BaTiO3 (perovskite, 8 f.u. cell, 3 Nd in place of Ba, 3 Al in place of Ti), single quasirandom supercell with P1 symmetry at zero stress, pseudocubic axes a, b, c from shortest to longest by DFT (PBEsol) (remark: the same calculation in PBEsol on the r2SCAN+rVV10 structure missed its lab check) → optical permittivity along a 5.65, optical permittivity along b 5.75, optical permittivity along c 5.73
(001) superlattice composed of the perovskites SrTiO3 and SrHfO3, 2:2 layering, zero stress, Pmc21, pc axes labelled a ≤ b by PBEsol on r2SCAN+rVV10 geometries (remark: this method missed its lab check) → optical permittivity along a 4.96, optical permittivity along b 4.96, optical permittivity along c 5.10
perovskite SrHfO3 with 1 In for Hf and 1 interstitial H in 8 formula units, lowest arrangement found, stress-free, space group P1, pseudocubic axes a ≤ b ≤ c by PBEsol on r2SCAN+rVV10 geometries (remark: this method missed its lab check) → optical permittivity along a 4.38, optical permittivity along b 4.38, optical permittivity along c 4.33
perovskite BaTiO3 with 1 Mg for Ti and 2 Nb for Ti in 8 formula units, lowest arrangement found, stress-free, space group Cm, pseudocubic axes a ≤ b ≤ c by DFT (LDA) (remark: the same calculation in PBEsol on the r2SCAN+rVV10 structure missed its lab check) → optical permittivity along a 5.78, optical permittivity along b 5.78, optical permittivity along c 5.76
perovskite-phase NaTaO3, (110)-oriented film under -2% biaxial strain, Pnma phase, pseudocubic axes with a ≤ b by PBEsol on r2SCAN+rVV10 geometries (remark: this method missed its lab check) → optical permittivity along a 5.28, optical permittivity along b 5.28, optical permittivity along c 5.24
SrHfO3 perovskite with 1 W on Hf sites and 1 strontium vacancy per 8 f.u., stress-free P1 cell, most stable ordering found, pseudocubic frame with a ≤ b ≤ c by PBEsol on r2SCAN+rVV10 geometries (remark: this method missed its lab check) → optical permittivity along a 4.58, optical permittivity along b 4.57, optical permittivity along c 4.63
rutile-structured TiO2 with 1 yttrium substituted for titanium and 1 interstitially incorporated lithium per 16 formula units, most stable configuration found, cell and ions fully relaxed, P1 symmetry, ideal rutile axes (a ≤ b) by DFT (PBEsol) (remark: the same calculation in PBEsol on the r2SCAN+rVV10 structure missed its lab check; the rutile cell can't hold a distortion that may lower it) → optical permittivity along a 6.60, optical permittivity along b 6.63, optical permittivity along c 7.93
SrHfO3 perovskite with 1 Zn on Hf sites and 1 oxygen vacancy per 8 f.u., stress-free P1 cell, most stable ordering found, pseudocubic frame with a ≤ b ≤ c by DFT (PBEsol) (remark: the same calculation in PBEsol on the r2SCAN+rVV10 structure missed its lab check) → optical permittivity along a 4.36, optical permittivity along b 4.40, optical permittivity along c 4.41
perovskite SrHfO3 with 6 Hf replaced by Sn in a supercell of 8 formula units, single SQS cell, stress σ = 0, SG P-1, pseudocubic setting with a ≤ b ≤ c by PBEsol on r2SCAN+rVV10 geometries (remark: this method missed its lab check) → optical permittivity along a 4.36, optical permittivity along b 4.38, optical permittivity along c 4.36
coherent rutile TiO2/HfO2 multilayer with periodic (100) stacking, layers 7 and 1 cation planes thick, unstressed P2 cell, in the ideal rutile frame by DFT (PBEsol) (remark: the same calculation in PBEsol on the r2SCAN+rVV10 structure missed its lab check; the rutile cell can't hold a distortion that may lower it) → optical permittivity along a 6.86, optical permittivity along b 6.93, optical permittivity along c 7.94
a (111) superlattice of perovskite CaTiO3 and CaZrO3, 3 and 1 cation planes in turn, stress-free, space group P21/c, pseudocubic axes a ≤ b ≤ c by PBEsol on r2SCAN+rVV10 geometries (remark: this method missed its lab check) → optical permittivity along a 5.80, optical permittivity along b 5.82, optical permittivity along c 5.82
perovskite SrZrO3 with 1 Mg for Zr and 1 O vacancy in 8 formula units, lowest arrangement found, stress-free, space group P1, pseudocubic axes a ≤ b ≤ c by DFT (LDA) (remark: the same calculation in PBEsol on the r2SCAN+rVV10 structure missed its lab check) → optical permittivity along a 4.49, optical permittivity along b 4.47, optical permittivity along c 4.48
perovskite BaZrO3 with 1 Ba replaced by Cd in a supercell of 8 formula units, zero-stress geometry, space group Pm, pseudocubic axes labelled so that a ≤ b ≤ c by DFT (PBEsol) (remark: the same calculation in PBEsol on the r2SCAN+rVV10 structure missed its lab check) → optical permittivity along a 4.98, optical permittivity along b 5.08, optical permittivity along c 4.95